First-principles data

r²SCAN+U predicts that orthorhombic CuMgO2 (copper magnesium oxide) (Pmma) has a density of 5.26 g/cm³ and an energy above competing phases of 29 meV/atom.
r²SCAN+rVV10 predicts that monoclinic LaW2As5 (lanthanum tungsten arsenide) (Pm) has a density of 8.74 g/cm³, an energy above competing phases of 139 meV/atom, a cohesive energy of 4.94 eV/atom and a states at Fermi level of 0.32 per eV per atom.
DFT (r2SCAN) gives tetragonal Ba4 Fe1 Mn1 O12 Ta2 (P42/mmc) a density of 7.51 g/cm³ and a cohesive energy of 6.26 eV/atom.
r²SCAN+rVV10 gives ScSbS3 (C2/m) a density of 3.69 g/cm³, an energy above competing phases of 36 meV/atom and a cohesive energy of 4.48 eV/atom.
DFT (r2SCAN) gives Li3GeS2 (R-3m) a density of 2.46 g/cm³, an energy above competing phases of 29 meV/atom and a cohesive energy of 3.59 eV/atom.
r²SCAN+rVV10 predicts that tetragonal PtMoS4 (platinum molybdenum sulfide) (P42/mcm) has a density of 4.57 g/cm³, an energy above competing phases of 284 meV/atom and a cohesive energy of 4.51 eV/atom.
r²SCAN+U predicts that monoclinic PrEuTiO4 (praseodymium europium titanium oxide) (Pc) has a density of 6.89 g/cm³, an energy above competing phases of 53 meV/atom and a states at Fermi level of 0.15 per eV per atom.
DFT (r2SCAN) predicts that monoclinic Ge1 In2 O2 (C2/m) has a density of 5.76 g/cm³, an energy above competing phases of 12 meV/atom and a cohesive energy of 4.10 eV/atom.
r²SCAN+U predicts that triclinic InTiIrO5 (indium titanium iridium oxide) (P-1) has a density of 7.61 g/cm³ and an energy above competing phases of 166 meV/atom.
r²SCAN+U gives orthorhombic NiCr2ZrO6 (nickel chromium zirconium oxide) (Pca21) a density of 5.74 g/cm³ and an energy above competing phases of 58 meV/atom.
DFT (r2SCAN) predicts that monoclinic Ta2MoN (tantalum molybdenum nitride) (P21/m) has a density of 14.00 g/cm³, an energy above competing phases of 87 meV/atom, a cohesive energy of 7.29 eV/atom and a states at Fermi level of 0.41 per eV per atom.
DFT (r2SCAN) predicts that Mn4Fe3S7 (Pmmn) has a density of 3.56 g/cm³, an energy above competing phases of 113 meV/atom and a cohesive energy of 4.16 eV/atom.
DFT (r2SCAN) predicts that orthorhombic ScGa5As (scandium gallium arsenide) (Pmm2) has a density of 5.42 g/cm³, an energy above competing phases of 67 meV/atom, a cohesive energy of 3.40 eV/atom and a states at Fermi level of 0.25 per eV per atom.
DFT (r2SCAN) gives monoclinic Ta-Ru compound TaRu (P2/m) a density of 14.88 g/cm³, an energy above competing phases of 6 meV/atom, a cohesive energy of 7.55 eV/atom and a states at Fermi level of 0.51 per eV per atom. As measured, TaRu (L1_0, P4/mmm) has a density of 14.83 g/cm³.
r²SCAN+U gives Sr2CrF6 (P4/mbm) a density of 3.70 g/cm³ and an energy above competing phases of 149 meV/atom.
DFT (r2SCAN) predicts that rhombohedral K2BaSrO3 (potassium barium strontium oxide) (R3m) (spin polarization neglected) has a density of 4.06 g/cm³ and a cohesive energy of 4.08 eV/atom.
r²SCAN+U+rVV10 gives monoclinic Cr2 O11 Si4 (C2/m) a density of 2.84 g/cm³ and an energy above competing phases of 164 meV/atom.
r²SCAN+rVV10 predicts that cubic Mn-W-Al compound Mn2WAl (Fm-3m) has a density of 9.42 g/cm³, a cohesive energy of 4.84 eV/atom and a states at Fermi level of 0.376 per eV per atom.
r²SCAN+U gives trigonal Fe2UO6 (iron uranium oxide) (P-31m) a density of 7.13 g/cm³ and an energy above competing phases of 31 meV/atom.
DFT (r2SCAN) predicts that trigonal Fe2AgGe (iron silver germanide) (P-3) has a density of 8.52 g/cm³, an energy above competing phases of 56 meV/atom, a cohesive energy of 4.01 eV/atom and a states at Fermi level of 0.46 per eV per atom.
DFT (r2SCAN) predicts that BaCoTe3 (P21/c) has a density of 6.17 g/cm³, an energy above competing phases of 74 meV/atom, a cohesive energy of 3.59 eV/atom and a states at Fermi level of 0.18 per eV per atom.
r²SCAN+U+rVV10 predicts that VSiF7 (C2/c) has a density of 3.24 g/cm³ and an energy above competing phases of 49 meV/atom.
DFT (r2SCAN) predicts that monoclinic InRuO3 (indium ruthenium oxide) (C2/c) has a density of 7.29 g/cm³, an energy above competing phases of 180 meV/atom and a cohesive energy of 4.73 eV/atom.
DFT (r2SCAN) predicts that TiIn2Sn (Pmma) has a density of 7.20 g/cm³, an energy above competing phases of 36 meV/atom, a cohesive energy of 3.36 eV/atom and a states at Fermi level of 0.44 per eV per atom.